Calculated properties

RbBeI<sub>3</sub>(001) surface in C2/m, no. 12, t<sub>film</sub> = 18.0 Å by DFT-LDA => ionization potential 5.86 eV
ScGa<sub>3</sub>Al<sub>3</sub>N<sub>7</sub> in Cm, no. 8, point defect Ge<sub>Al</sub> (site 2 of 3), 1 out of 9 by hybrid DFT (HSE06) => calculated widest gap near the Fermi level 3.749 eV, calculated gap between filled and empty levels 0.000 eV
Zr<sub>2</sub>N<sub>2</sub>O in C2/m, no. 12 by hybrid DFT (HSE06) => calculated band gap 2.94 eV
Zr<sub>2</sub>Ru<sub>3</sub>NiSi<sub>2</sub>Ge in Amm2, no. 38 by MS1 => density of states within about 0.4 eV of the Fermi level 0.577 states/eV per atom
Nb<sub>3</sub>S<sub>4</sub> in P6<sub>3</sub>/m, no. 176, point defect Sb<sub>Nb</sub>, 1 out of 12 by DFT (PBEsol) => density of states within about 0.4 eV of the Fermi level 0.354 states/eV per atom
Mg<sub>2</sub>TaN<sub>3</sub> in C2/m, no. 12, point defect Mo<sub>Ta</sub>, 1 out of 6 by DFT-LDA (remark: doubtful: the moment doesn't fit the electron count, so bands are partly filled on this k-mesh) => net spin moment of the cell 0.523 μB, largest spin moment on one atom 0.286 μB
SrPdP in P63/mmc, (11-20) surface, 8.2 Å film by BLYP => work function 3.30 eV
Cm<sub>3</sub>CdO<sub>4</sub> in R-3m, no. 166 by hybrid DFT (HSE06) => largest spin moment on one atom 6.539 μB
Rb<sub>2</sub>BaSn<sub>2</sub>Se<sub>4</sub>(100) surface in C2/m, no. 12, t<sub>film</sub> = 8.1 Å by WC (remark: doubtful: it includes the strain energy of another functional's geometry) => surface energy 0.20 J/m2
InAl<sub>5</sub> in P4/mmm, no. 123, point defect In<sub>Al</sub><sup>0</sup> (site 2 of 3), supercell of 54 atoms, under indium-rich conditions by r²SCAN+D3(BJ)-ATM => formation energy 0.84 eV
BaTiO<sub>3</sub> in C222<sub>1</sub>, no. 20, point defect Fe<sub>Ti</sub> (site 1 of 2), 1 out of 6 by AM05 (remark: doubtful) => calculated widest gap near the Fermi level 0.677 eV [lab value: BaTiO3 (P4mm): band gap 3.3 eV (n-type)]
YAgS2 in P2/m, (100) surface, 19.4 Å film by HISS => electron affinity 2.30 eV